{"formula": "ZrTiPt2Si2", "sg": "P-4m2", "case": "-2.4% biaxial strain in the (100) plane", "xc": "DFT-HSE06", "calculated bandgap [eV]": 1.6}
{"formula": "orthorhombic AlBNP", "sg": "Pmm2, No. 25", "xc": "DFT-HSE06", "ΔE_f [eV atom⁻¹]": -0.3}
{"formula": "monoclinic Sr3Ca3CoCu2Al3", "sg": "Cm, No. 8", "case": "under 2 GPa pressure", "xc": "HSE03+SOC", "calculated bandgap [eV]": 0.0}
{"formula": "tetragonal Ba4Hg", "sg": "I4/m, No. 87", "xc": "DFT-HSE06", "C33 [GPa]": 27.42, "C44 [GPa]": 8.11, "Poisson's ratio ν_H in the Hill approximation": 0.268}
{"formula": "NbS", "sg": "I41md", "xc": "HSE03", "lowest Γ-point phonon frequency excluding acoustic modes (imaginary reported as negative) [cm^-1]": 165.4}
{"formula": "tetragonal CrCu2ScN", "sg": "P4/mmm, No. 123", "xc": "rev-vdW-DF2", "ΔE_f [eV atom⁻¹]": 0.1}
{"formula": "L10 iron platinum", "sg": "P4/mmm, No. 123", "xc": "HISS", "calculated bandgap [eV]": 0.0}
{"formula": "orthorhombic NbTaW", "sg": "Imma, No. 74", "xc": "DFT-r2SCAN", "density [g/cm3]": 13.96, "average nearest-neighbor distance [Å]": 2.812, "unit-cell edge length a [Å]": 5.284, "lattice parameter b [Å]": 5.451, "unit-cell parameter c [Å]": 7.559, "⟨d_NN⟩ (W site, 6-fold coordination) [Å]": 2.666}
{"formula": "rhombohedral RaCaSe2", "sg": "R-3m, No. 166", "xc": "DFT-r2SCAN", "density [g/cm3]": 5.389, "average nearest-neighbor distance [Å]": 3.131, "unit-cell edge length a [Å]": 4.502, "unit-cell parameter c [Å]": 22.33, "⟨d_NN⟩ (Ca site, 6-fold coordination) [Å]": 3.058}
{"formula": "monoclinic Ba2AuIn3", "sg": "Cm, No. 8", "case": "+1.5% (001) biaxial strain", "xc": "DFT-r2SCAN", "atomic volume [Å^3/atom]": 32}
{"formula": "tetragonal CsRbCa2As2", "sg": "P4mm, No. 99", "xc": "DFT-HSE06", "calculated bandgap [eV]": 2.0}
{"formula": "tetragonal Cs2TlTaSe4", "sg": "I-42m, No. 121", "xc": "DFT-r2SCAN", "electron effective mass m* [m_0]": 1.01}